Calculated properties

We ran RPBE ΔSCF on r²SCAN+rVV10 geometries on a surface Ru atom (bonded to 9 Ru, and to Mo of the adsorbate; 0.1 Å above the adsorbate-free surface's top heavy atom; one of 2 alike) beside the adsorbed product of the step MoCl3* → MoCl2* + Cl* (earlier: MoCl5 dissociates at its bond to Cl, then the fragment gives Cl to the face) on bare Ru(0001) slab (θ = 0.99 nm⁻²) (remark: its lab check passed, but had no case like this; the product may have lower forms) and found that its Ru 3d5/2 BE (vs. E<sub>F</sub>, one-point calibration to experiment) is 279.89 eV and its ΔBE(Ru 3d5/2) vs. the substrate peak is -0.10 eV.